tetragonal beryllium zinc selenide BeZn₃Se₄ (I-42m) by TASK → theoretical smallest direct gap 3.564 eV
monoclinic strontium metatantalate (C2/m), +1% biaxial strain in the (100) plane by PBE0 → theoretical smallest direct gap 6.457 eV; vs experiment: unstrained SrTa2O6 (orthorhombic, Pnma): band gap 4.4 eV
orthorhombic MgPb₂SSe₂ (Cmc2₁), on the lattice of MgCd2SSe2 by hybrid DFT (HSE06) → theoretical smallest direct gap 0.329 eV
orthorhombic ordered Hf₀.₇₅Ti₀.₂₅O₂ (Pmmm), at 4.5 GPa by hybrid DFT (HSE06) → theoretical smallest direct gap 3.219 eV
rhombohedral carbonyl sulphide (R3m), +2% biaxial strain in the (10-10) plane by DD-r²SCANH → theoretical smallest direct gap 8.928 eV
tetragonal LuScH₄F₂ (I4/mmm) by hybrid DFT (HSE06) → theoretical smallest direct gap 3.858 eV
monoclinic C₁₀H₁₀F₄N₂Pt (C2/m) by rVV10 → theoretical smallest direct gap 0.411 eV
hexagonal ZnBrI (P6₃mc), at 4 GPa by rev-vdW-DF2 → theoretical smallest direct gap 2.120 eV
monoclinic C₈H₁₈N₂Te₄ (C2/m), -1.5% biaxial strain in the (100) plane by HSE06+D3(BJ) → theoretical smallest direct gap 1.865 eV, direction-averaged hole mass mh (harmonic mean) 0.967 m_e
Sr3Sb2O8 (R-3m), +1% biaxial strain in the (0001) plane by PBEsol+D3(BJ) → theoretical smallest direct gap 2.676 eV
orthorhombic intermetallic Rb₂CdPb (Cmcm) by hybrid DFT (HSE06) → theoretical smallest direct gap 0.691 eV
rhombohedral ordered Hg₀.₄Mg₀.₆Se (R3m) by PBEsol+D3 → theoretical smallest direct gap 0.348 eV